Calculated properties

## Be10P2Se7 [I-4m2]
r2SCAN+rVV10 results
formation enthalpy: -0.78 eV/atom

## Mn4AsP3 [Pm]
r²SCAN results
remark: the magnetic order is undecided
largest atomic magnetic moment: 2.99 μB
volume magnetization μ_0M: 0.00 T
absolute value of the spin polarization at E_F: 6 %
magnetic energy difference ΔE = E_other − E_FM (lowest-energy other order): -83 meV per magnetic atom

## intermetallic LaCdTl [P63mc]
r²SCAN results
formation enthalpy: -0.53 eV/atom

## niobium copper germanide (Nb4CuGe) [I422]
r²SCAN results
density: 8.51 g/cc
cohesive energy: 5.83 eV/atom
electronic density of states at the Fermi level N(E_F): 0.602 per eV per atom